Simulation summary

(101)-oriented Pd2RuSc3 surface (space group P4/mmm, No. 123), 9.2 Å slab; vdW-DF3-opt2; work function Φ: 3.9 eV
Al2GaHf3NiPd2, thin film exposing the (010) face, thickness ≈ 12 Å, indexed as {10-10} in the underlying hexagonal cell; DFT (PBEsol); work function Φ: 4.1 eV
(101)-oriented Ge2Y3 surface (space group P4/mbm, No. 127), 5.5 Å slab; r2SCAN+SOC; work function Φ: 3.2 eV
(100)-oriented Hf2RuSi2 surface (space group P4/mbm, No. 127), 18.8 Å slab; DFT (PBEsol); work function Φ: 4.2 eV